ordered TaSi$_{0.5}$Ge$_{1.5}$ (#156) by DFT-PBEsol (remark: without LO-TO splitting) => top optical phonon 357 cm-1
Zn$_{2}$Hg$_{2}$SSe$_{2}$Te (#25) by hybrid DFT (HSE06) => volume 27 Å³/atom
K2ZrF6 (P-31m) by DFT-PBEsol => mean electronic relative permittivity 2.041, long-wavelength refractive index (mean over directions) 1.429, birefringence (extraordinary less ordinary index) -0.001, lowest optical phonon at the zone centre (negative if imaginary) -26.45 cm⁻¹; vs observed: K2ZrF6 (monoclinic, C2/c): refractive index = 1.466 (at 589 nm)
Hf$_{2}$N$_{2}$S (#71) by DFT-PBEsol => calculated smallest direct gap 2.002 eV
SrMg$_{2}$Bi$_{2}$ (#164) by PET-OMAD-S (machine-learned potential) (remark: without LO-TO splitting) => top optical phonon 222 cm-1
ScAlTa$_{2}$O$_{8}$ (#65) by MS1 => volume 11 Å³/atom
Ba3PtO4 (I4/mmm) by evGW0@r2SCAN => calculated band gap 2.9 eV
TaAu$_{4}$ (#12) by SevenNet-l3i5 (machine-learned potential) (remark: doubtful: it relaxed to a cell whose proportions differ from the given one's by over 8%) => bulk modulus 166 GPa
NiAs-type SnCu (P63/mmc), +2% biaxial strain in the (0001) plane by HISS => density of states within about 0.2 eV of the Fermi level 0.253 states/eV per atom, mean Fermi velocity 14.08 10⁵ m/s
LiZn2AlO4 (I-42m) by r2SCAN+D3(BJ)-ATM => mean electronic relative permittivity 3.309, long-wavelength refractive index (mean over directions) 1.819, birefringence (extraordinary less ordinary index) -0.001
Ta$_{2}$Nb$_{2}$CN (#156) by PET-OMAD-S (machine-learned potential) => volume 13 Å³/atom
CdZnHg$_{4}$Se$_{4}$Te$_{2}$ (#8), P = 4 GPa by PBEsol+D3 => calculated band gap 0.0 eV
Ba$_{2}$CuNiO$_{4}$ (#12), -2% (001) biaxial strain by hybrid DFT (HSE06) => longest distance from Cu to its first shell of neighbours 1.947 Å, strain normal to the (001) plane 1.249 %
KYS2 (R-3m), +2% biaxial strain in the (11-20) plane by WC (remark: without LO-TO splitting) => top optical phonon 267 cm-1
LiAgSe (#216) by MACE-MPA-0 (machine-learned potential) => energy of formation -0.6 eV/atom
LaBiFeAlO$_{6}$ (#146) by PBEsol+DMFT (remark: not the ground state) => calculated band gap 3.7 eV